{"formula": "wurtz-kesterite Ag₂FeSiS₄", "case": "neutral silver interstitial, 32-atom host supercell", "xc": "DFT (r2SCAN)", "density of states N(E) averaged over approximately E_F ± 0.4 eV [states/eV per atom]": 0.178, "near-E_F spin polarization [%]": -99.98, "net magnetic moment of the simulation cell (spin only) [μB]": 15, "largest atomic spin magnetic moment [μB]": 3.226}